Simulation summary

Formula & Symmetry & System & Functional & Remark & Result \\
\hline
RuCp2 adsorbed on Si(100)-(2×1), with one NH2 and one H on each dimer, and every NH2 on the same side of the row & - & coverage 0.85 per nm², intact & RPBE-D3//r²SCAN+rVV10 & not checked against measurements & ΔE_ads (negative means binding) -0.63 eV \\
clean β-Si3N4(0001) surface & - & C atom (bonded to 3 H and Si; one of 3 alike) of intact adsorbed SiMe3Cl, coverage 0.67 per nm² & r²SCAN+rVV10 & the surface is metastable, as it has a lower form; at best metastable, as a reacted form is lower & C–H bond length 1.09 Å; C–Si bond length 1.86 Å; Δz above the uppermost heavy atom of the adsorbate-free surface 4.4 Å \\
NH2 on the chlorinated monoclinic HfO2(-111) slab, terminal Cl at 2.3 nm⁻² and bridging Cl at 6.9 nm⁻² & - & coverage 0.76 per nm², intact & r²SCAN+rVV10 & - & d_min(N_ads-Hf_surf) 2.29 Å; min. d(H···Cl), H-bond with the adsorbed molecule's N-H as the donor 2.57 Å; largest N-H bond length change upon adsorption -0.008 Å \\
amorphous indium-gallium oxide (2:1 In:Ga) & - & O atom (bonded to 3 In; 2.82 Å from the defect) at interstitial H (charge -1; as a hydroxyl; nearest metals Ga at 2.4 Å, In at 2.7 Å, In at 2.8 Å, In at 2.8 Å and In at 3.2 Å) & r2SCAN meta-GGA & not checked against measurements; a learned potential made the glass; it may ionize in a larger cell; metals trap two of the electrons, and in HSE06 such forms are almost never as stable as charge +1; without the cell's charged background, about 0.2 eV higher per unit of positive charge; with the core hole its sign may differ & ΔEB(O 1s, initial state) with respect to the pristine-film O average -0.42 eV; initial-state contribution to the O 1s binding energy shift, referenced to the same atom with no defect present 0.18 eV \\
gas-phase reaction MoOF4 + Si(OH)(CH3)(OSiH3)2 → MoO(OSi(CH3)(OSiH3)2)F3 + HF & - & second reactant: a molecular model of a silanol beside a methyl; surface modeled: a low-k organosilicate & transition-state theory with Eckart tunneling on ωB97M-V//ωB97X-D3(BJ) (ωB97X-V for some structures) & not checked against measurements & log₁₀ reaction probability per collision (100 °C, high-pressure limit) -6.9; log₁₀ reaction probability per collision (200 °C, high-pressure limit) -6.8; log₁₀ reaction probability per collision (300 °C, high-pressure limit) -6.8; log₁₀ reaction probability per collision (400 °C, high-pressure limit) -6.8 \\
anatase titanium dioxide & I41/amd, #141 & substitutional iron on the titanium site, in its lowest form at each charge & r2SCAN meta-GGA & the supercell may bias an open shell's anisotropy; not checked against measurements & dΔE_f/dε for (001) in-plane biaxial strain (positive in tension), q = -2, εF = 0 at the VBM -172 meV/%; slope of defect formation energy vs. tensile strain, uniaxial stress along [100], charge -2, Fermi level at the valence band edge -70 meV/% \\
N on Se's site beside a vacancy of Se across the layer in free-standing monolayer 2H-WSe2 & - & - & r²SCAN+rVV10 & - & ground-state charge for electron chemical potential at midgap 0.00 e \\
amorphous In2O3 & - & O atom (bonded to 3 In; to 4 In without the defect; 3.29 Å from the defect) at an O vacancy (charge +2; the missing O was bonded to 3 In; nearest metals In at 2.1 Å, In at 2.5 Å, In at 3.3 Å, In at 3.4 Å and In at 3.5 Å) & r2SCAN meta-GGA & not checked against measurements; a learned potential made the glass; includes a lasting rearrangement of the glass; without the cell's charged background, about 0.2 eV higher per unit of positive charge; with the core hole its sign may differ & ΔEB(O 1s, initial state) with respect to the pristine-film O average 0.00 eV; initial-state contribution to the O 1s binding energy shift, referenced to the same atom with no defect present -0.10 eV \\